Crystal  Symmetry  Case  Functional  Remark  CBM effective mass [m_0]
In5P2As3  I-4m2  -  r2SCAN+D3(BJ)-ATM  -  0.04
ZrSn<sub>2</sub>S<sub>2</sub>Se<sub>4</sub>  C2/m, #12  -  HSE06+D3(BJ)  -  0.77
Hg<sub>2</sub>Cd<sub>2</sub>Se<sub>3</sub>Te  Pm, #6  -  HSE06  doubtful: the gap is so narrow that the bands may be inverted  0.03
Na2PbS2  P-3m1  -  PBEsol  -  0.31
AuPSe<sub>4</sub>  P-1, #2  -  r2SCAN+rVV10+SOC  -  0.64
Sr2Ca2Cd2As2SbP  Cm  -  vdW-DF-cx  -  0.12
Sr<sub>2</sub>Ca<sub>2</sub>MgCdAs<sub>2</sub>Sb<sub>2</sub>  Cm, #8  -  LDA  -  0.27
Zn<sub>2</sub>OCl<sub>2</sub>  P-3m1, #164  -  TASK  -  0.38
CsKBr<sub>2</sub>  R-3m, #166  -  r²SCAN  -  0.39
BaSiF<sub>6</sub>  R-3, #148  -  PBEsol  -  0.52
NaSrP  P-62m, #189  keeping the NaBaP lattice  r²SCAN  -  0.17
Cd<sub>2</sub>Zr<sub>3</sub>O<sub>8</sub>  C2/m, #12  -  mBEEF  -  0.52
Li<sub>2</sub>CdSnS<sub>4</sub>  I-42m, #121  -  PBEsol  -  0.24
Ba<sub>2</sub>CaTa<sub>2</sub>O<sub>8</sub>  R-3m, #166  -  HSE06  -  0.44
LiInZrSe<sub>3</sub>  P2<sub>1</sub>/m, #11  -  optB88-vdW  -  0.93
Fr<sub>2</sub>HfF<sub>6</sub>  P-3m1, #164  -  HSE06  -  0.42
SrLa<sub>2</sub>Te<sub>2</sub>F<sub>4</sub>  I4/mmm, #139  -  BLYP  -  0.68
AgAuGa2Se4  I-4  -  r²SCAN  doubtful: the gap is so narrow that the bands may be inverted  0.04
Sr3Sc2O6  I4/mmm  -  PBEsol  -  1.31
ZnHfN<sub>2</sub>  R-3m, #166  -  PBEsol  doubtful  0.49
Cs2SnTeO6  R3  -  r²SCAN  -  0.46
BaTiAs2O8  P-3m1  -  PBEsol  doubtful  0.90
TiSi<sub>3</sub>C<sub>4</sub>  R3m, #160  -  r²SCAN  -  0.84
Cu3VSSe3  R3m  -  PBEsol+U  -  2.23
Mg5NiO6  C2/m  -  AK13  doubtful  5.13
tetragonal Ca3SbIBr2  P4/mmm  -  HSE06  -  0.35
Ga5As4Sb  Imm2  -  HISS  -  0.07
MgSc2SnN4  I-42m  -  HSE12s  -  0.34
Zn<sub>4</sub>Si<sub>3</sub>GeN<sub>8</sub>  P1, #1  -  r²SCAN  -  0.30
HfSnGe<sub>2</sub>O<sub>8</sub>  C2/m, #12  -  AM05  -  0.29
SrTiF<sub>5</sub>  C2/c, #15  -  r2SCAN+rVV10  doubtful  5.02
FrAu<sub>3</sub>S<sub>2</sub>  P-3m1, #164  -  r2SCAN+SOC  -  0.36